According to HSE06@PBE, Al$_3$AsSb$_2$ in Imm2 (ε$_{biax}$ = +0.8% in the (001) plane) has a computed band gap of 1.58 eV.